Compound; Symmetry; System; Functional; Lowest optical-branch frequency at the BZ center (negative for an imaginary mode) [1/cm]
NbWAl6; P4/mmm; at 4 GPa; DFT-r2SCAN; 131.1
Cs2PdI6; Fm-3m; +1% uniaxial strain along [110]; MACE-MPA-0 (machine-learned potential); 22.40
Li6ZnO4; P42/nmc; +1.5% biaxial strain in the (001) plane, other dimensions held; DFT-PBE; 132.3
Ca2FeNbO6; P4/mmm; -; SevenNet-l3i5 (machine-learned potential); -138.5